formula, method, remark, result
"Ge₀.₆₂₅Si₀.₃₇₅/Sn₀.₀₉₃₇₅Si₀.₉₀₆₂₅ heterojunction, pseudomorphic on Si(001)", HSE06+SOC, -, electron barrier from the first layer into the second -0.261 eV; calculated first layer's gap 0.693 eV; calculated second layer's gap 0.693 eV
"Na0.5K0.5NbO3/Y0.5La0.5ScO3 heterojunction, pseudomorphic on Na0.5K0.5NbO3(001)", a dielectric-dependent hybrid+SOC, this method failed a lab check: barrier for electrons, electron barrier from the first layer into the second 3.223 eV
AlP0.1875Sb0.8125/Hg0.0625Mg0.9375Se on InAs(110), HSE06+SOC, this method failed a lab check: barrier for electrons, electron barrier from the first layer into the second -0.538 eV
Hg0.5Zn0.5Se/MgS0.6875Se0.3125 on InP(110), HSE06+SOC, -, electron barrier from the first layer into the second 1.551 eV; hole barrier from the first layer into the second 1.218 eV; calculated first layer's gap 0.850 eV; calculated second layer's gap 3.618 eV
"GaSb₀.₃₇₅As₀.₆₂₅/InP heterojunction, pseudomorphic on InP(110)", HSE06+SOC, -, electron barrier from the first layer into the second -0.003 eV; hole barrier from the first layer into the second 0.798 eV; calculated first layer's gap 0.589 eV; calculated second layer's gap 1.384 eV
In0.5625Ga0.4375As0.3125P0.6875/In0.75Ga0.25P on GaAs(110), HSE06+SOC, -, electron barrier from the first layer into the second 0.022 eV; hole barrier from the first layer into the second 0.142 eV; calculated first layer's gap 1.457 eV; calculated second layer's gap 1.621 eV
"Ge0.125Si0.875/Si heterojunction, pseudomorphic on Ge0.125Si0.875(001)", HSE06+SOC, -, electron barrier from the first layer into the second -0.100 eV; hole barrier from the first layer into the second 0.077 eV; calculated first layer's gap 1.071 eV; calculated second layer's gap 1.047 eV
"Ge0.59375Si0.40625/Ge0.875Si0.125 heterojunction, pseudomorphic on Ge0.59375Si0.40625(001)", HSE06+SOC, -, electron barrier from the first layer into the second 0.165 eV; hole barrier from the first layer into the second -0.294 eV; calculated first layer's gap 0.948 eV; calculated second layer's gap 0.819 eV
"PbGeO₃/AgSbO₃ heterojunction, pseudomorphic on PbGeO₃(001)", a dielectric-dependent hybrid+SOC, this method failed a lab check: barrier for electrons, electron barrier from the first layer into the second 0.102 eV
"β-Al₁.₂₅In₀.₂₅Ga₀.₅O₃/β-Ga₁.₇₅Al₀.₂₅O₃ heterojunction, pseudomorphic on β-Al₁.₂₅In₀.₂₅Ga₀.₅O₃(001)", a dielectric-dependent hybrid+SOC, -, electron barrier from the first layer into the second -0.468 eV; calculated first layer's gap 5.997 eV; calculated second layer's gap 5.346 eV
Ba0.5Sr0.5GeO3/PbZr0.5Ge0.5O3 on SrTiO3(001), a dielectric-dependent hybrid+SOC, this method failed a lab check: barrier for electrons, electron barrier from the first layer into the second 2.575 eV
"InSb0.5As0.5/Ga0.5625In0.4375Sb heterojunction, pseudomorphic on Ga0.5625In0.4375Sb(001)", HSE06+SOC, -, electron barrier from the first layer into the second 0.382 eV; hole barrier from the first layer into the second -0.214 eV; calculated first layer's gap 0.068 eV; calculated second layer's gap 0.236 eV
"PbSnO₃/Bi₀.₅Y₀.₅ScO₃ heterojunction, pseudomorphic on NdScO₃(001)", a dielectric-dependent hybrid+SOC, this method failed a lab check: barrier for electrons, electron barrier from the first layer into the second 1.383 eV
"AlP₀.₂₅As₀.₇₅/Al₀.₅Ga₀.₅As₀.₅P₀.₅ heterojunction, pseudomorphic on GaP(001)", HSE06+SOC, -, electron barrier from the first layer into the second 0.265 eV; hole barrier from the first layer into the second -0.127 eV; calculated first layer's gap 1.705 eV; calculated second layer's gap 1.843 eV
"Ga₀.₃₇₅In₀.₆₂₅As/AlSb₀.₆₂₅As₀.₃₇₅ heterojunction, pseudomorphic on InP(001)", HSE06+SOC, -, electron barrier from the first layer into the second 0.984 eV; hole barrier from the first layer into the second -0.106 eV; calculated first layer's gap 0.536 eV; calculated second layer's gap 1.414 eV
Zn0.4375Cd0.5625S/Zn0.25Mg0.75S on GaAs(110), HSE06+SOC, -, electron barrier from the first layer into the second 0.857 eV; hole barrier from the first layer into the second 0.617 eV; calculated first layer's gap 2.503 eV; calculated second layer's gap 3.978 eV
"SrTi0.5Zr0.5O3/KNbO3 heterojunction, pseudomorphic on SrTi0.5Zr0.5O3(001)", a dielectric-dependent hybrid+SOC, this method failed a lab check: barrier for electrons, electron barrier from the first layer into the second -1.359 eV
Al0.625Ga0.375N/In0.1875Al0.8125N on GaN(0001), HSE06+SOC, -, electron barrier from the first layer into the second -0.422 eV; calculated first layer's gap 4.310 eV
"Al₀.₇₅Ga₀.₂₅As₀.₆₈₇₅Sb₀.₃₁₂₅/GaSb₀.₁₈₇₅As₀.₈₁₂₅ heterojunction, pseudomorphic on InP(001)", HSE06+SOC, -, electron barrier from the first layer into the second -0.622 eV; hole barrier from the first layer into the second -0.302 eV; calculated first layer's gap 1.514 eV; calculated second layer's gap 0.590 eV
"AlP₀.₃₁₂₅As₀.₆₈₇₅/Al₀.₃₇₅In₀.₆₂₅P heterojunction, pseudomorphic on GaAs(110)", HSE06+SOC, -, electron barrier from the first layer into the second 0.153 eV; hole barrier from the first layer into the second -0.058 eV; calculated first layer's gap 1.983 eV; calculated second layer's gap 2.078 eV
"Ga₀.₃₁₂₅In₀.₆₈₇₅Sb/InSb heterojunction, pseudomorphic on InSb(001)", HSE06+SOC, a layer has next to no gap, electron barrier from the first layer into the second 0.114 eV; hole barrier from the first layer into the second 0.091 eV; calculated first layer's gap -0.128 eV; calculated second layer's gap 0.077 eV
"Ge0.5Si0.5/Ge0.375Si0.625 heterojunction, pseudomorphic on Ge0.5Si0.5(001)", HSE06+SOC, -, electron barrier from the first layer into the second -0.126 eV; hole barrier from the first layer into the second 0.078 eV; calculated first layer's gap 0.968 eV; calculated second layer's gap 0.920 eV
Zn0.3125Cd0.6875S0.6875Te0.3125/Hg0.1875Zn0.8125Se0.8125Te0.1875 on InP(001), HSE06+SOC, -, electron barrier from the first layer into the second 0.011 eV; hole barrier from the first layer into the second -0.001 eV; calculated first layer's gap 1.421 eV; calculated second layer's gap 1.430 eV
"SrTi₀.₇₅Zr₀.₂₅O₃/KNbO₃ heterojunction, pseudomorphic on PrScO₃(001)", a dielectric-dependent hybrid+SOC, this method failed a lab check: barrier for electrons, electron barrier from the first layer into the second -0.674 eV